the gas-phase protolysis Ta((CH3)3CN)(N(CH3)2)3 + (CH3)2NNH2 → Ta(CH3N(CH3)NH)((CH3)3CN)(N(CH3)2)2 + HN(CH3)2 was studied in ωB97X-D3(BJ), where its d(Ta-N) for the reacting bond of reactant 1 equals 2.00 angstrom, its Mayer bond order in reactant 1 of the Ta–N bond involved in the reaction equals 1.06, its q(Ta) (Hirshfeld, reactant 1) equals 0.67 e, its bond distance d(H–N) (reactant 2, reacting bond) equals 1.01 angstrom and its Mayer bond order of the reacting H-N bond in the second reactant equals 0.99.